V2In in I4/mmm by DFT-r2SCAN => lattice constant a 3.185 Å, lattice constant c 9.383 Å, density 7.559 g/cm³, mean distance to the nearest neighbour 2.627 Å, mean distance from V to its 4 nearest neighbours 2.498 Å
Al3Au2Hf3Ir in P-62m by DFT-r2SCAN => lattice constant a 6.708 Å, lattice constant c 4.100 Å, density 12.50 g/cm³, mean distance to the nearest neighbour 2.652 Å, shortest distance between two atoms 2.604 Å